{"compound": "CaPtP", "space_group": "P63/mmc", "method": "r2SCAN", "ρ_calc [g/cm³]": 7.378, "average nearest-neighbour interatomic distance [Å]": 2.602, "a-axis lattice constant [Å]": 4.028, "unit cell dimension c [Å]": 8.527, "average of the 3 shortest interatomic distances from the Pt site [Å]": 2.325}